DFT results

PdNi₂P(001) surface (space group Cmcm, No. 63), t_film = 13.0 Å
functional: MACE-MPA-0 (machine-learned potential)
surface formation energy: 1.83 J/m2

ordered In₃Se₁.₅S₂.₅ (space group R3m, No. 160), Pb_In center (next to 4 S), 1-in-12 replacement
functional: r²SCAN
a: 7.976 Å
cell length c: 19.70 Å
avg. dopant–NN distance (4 neighbors): 2.804 Å
ΔV/V (per-atom volumes): 1.409 %

Mn₂CoGe (space group F4̄3m, No. 216), Mg_Ge center, 1-in-8 replacement
functional: PBEsol+DMFT
largest long-lived d-shell local moment in the paramagnetic state: 3.333 μB
maximum short-time (τ = 0) d-shell moment: 3.535 μB

RuPtO4 (space group P21/c)
functional: r²SCAN
calculated energy band gap: 0.00 eV

Ag₈Cu, thin film exposing the (001) face, ~11 Å thick ({311} of the parent cubic lattice), outermost Ag replaced by Au
functional: GGA-PBEsol
E_vac − EF: 4.99 eV

Sr₆IrRhC₆P₄N₂ (space group Pm, No. 6)
functional: r²SCAN
remark: doubtful: the gap is so narrow that the bands may be inverted
hole eff. mass (directional harmonic avg.): 0.817 mₑ

ordered In₀.₇₅Ga₀.₂₅Se (space group R3m, No. 160), neutral V_Ga center, cell size N_atoms = 32
functional: rVV10
remark: doubtful
total spin moment ms of the cell: 0.965 μB

Ag2O3 (space group Fdd2), (110) surface, 16.2 Å film
functional: PET-MAD-S 1.6 (machine-learned potential)
surface formation energy: 1.58 J/m2

WMoSe₃Te (space group Pmm2, No. 25)
functional: GW (G0W0 from PBEsol)
calculated largest eigenvalue gap in the neighborhood of the Fermi level: 1.087 eV
calculated energy gap between occupied and unoccupied states: 1.087 eV

ZrCu₇Al₅ (space group Cm, No. 8), neutral V_Al center (next to 4 Al, 6 Cu and 2 Zr), cell size N_atoms = 26
functional: r²SCAN+SOC
electronic DOS in a window of about ±0.4 eV centered on the Fermi energy: 0.383 states/eV per atom

MgCdO2 (space group Pmmn), (010) surface, 9.0 Å film
functional: HSE
calculated energy band gap: 2.75 eV

In₃Al₂GaP₆ (space group Cm, No. 8)
functional: r²SCAN+rVV10
atomic volume: 22.8 A^3/atom

gersdorffite-Pca21 (NiAsS), (010) surface plane, t_film = 5.6 Å
functional: r²SCAN
electronic DOS in a window of about ±0.2 eV centered on the Fermi energy: 0.855 states/eV per atom

Li3TaNb2Co3Al3 (space group Cc)
functional: HSE
remark: doubtful: the cell isn't fully relaxed
calculated energy band gap: 0.52 eV

PtPdTe₂Se₂ (space group Pc, No. 7)
functional: LAK
calculated energy band gap: 0.00 eV

Cd2SnO4 (space group Pbam), neutral Sn interstitial, 28-atom cell
functional: r²SCAN
largest atomic shift in the host crystal: 2.193 Å

Ag2AlTe3 (space group Cc)
functional: WC
electronic DOS in a window of about ±0.4 eV centered on the Fermi energy: 0.488 states/eV per atom

ordered PuAs₀.₇₅P₀.₂₅ (space group Pm3̄m, No. 221)
functional: SevenNet-0 (machine-learned potential)
aggregate shear-wave velocity VS: 1.770 km/s
Debye characteristic temperature from elastic data: 202.4 K

HfNi2Si2 (space group I4/mmm), Ta substituting for Hf, 1 in 9
functional: r²SCAN
electronic DOS in a window of about ±0.4 eV centered on the Fermi energy: 0.506 states/eV per atom

TaNb2WCo8 (space group P3m1)
functional: PBEsol+DMFT
largest long-lived d-shell local moment in the paramagnetic state: 0.310 μB
maximum short-time (τ = 0) d-shell moment: 1.750 μB

La2MnIr3Si4 (space group P-4m2), neutral Si vacancy (site 2 of 3), 30-atom cell, from the pure elements
functional: r²SCAN
energy of formation: 2.43 eV

HgZn₃STe₃(010) surface (space group Amm2, No. 38), t_film = 12.7 Å
functional: GGA-PBEsol
E_vac − E_CBM: 4.87 eV

In3PAs2 (space group Cm), neutral In interstitial, 36-atom cell, from the pure elements
functional: DFT-LDA
remark: doubtful: it includes the strain energy of another functional's geometry
energy of formation: 1.56 eV

BaAl₂Ti₂O₈ (space group P3̄, No. 147), neutral V_Ti center, cell size N_atoms = 26
functional: HSE
calculated energy gap between occupied and unoccupied states: 2.435 eV
total spin moment ms of the cell: 4 μB
max. atomic spin moment ms: 0.809 μB